Computed values

Al7GaN8 [Cm], substitutional Pt impurity at the Ga site, ordered phase of the alloy / r2SCAN / r_min(Pt–N), charge state q = -3: 2.11 Å / Pt dopant offset from the lattice site at q = -3: 0.59 Å